Simulation summary

tetragonal CdCu₂SiS₄ [I4̄2m, No. 121] was studied in r2SCAN meta-GGA, where its wavenumber of the most intense Raman band equals 281 cm^-1, its area % of the strongest Raman peak equals 37, its Raman efficiency dS/dΩ of the most intense line equals 2100 ×10⁻⁹ per cm per sr, its Raman scattering efficiency dS/dΩ summed over all modes equals 5600 ×10⁻⁹ per cm per sr and its Tr(ε∞)/3 equals 6.81.
P-type transport in monoclinic ZnK₂Br₄ [P2₁, No. 4] was studied in r2SCAN + SOC, where its thermopower at 900 K for a doping level of 1e+18 cm⁻³ equals 737 μV K⁻¹, its thermopower at 900 K for a doping level of 1e+19 cm⁻³ equals 539 μV K⁻¹, its thermopower at 900 K for a doping level of 1e+20 cm⁻³ equals 342 μV K⁻¹ and its thermopower at 900 K for a doping level of 1e+21 cm⁻³ equals 153 μV K⁻¹.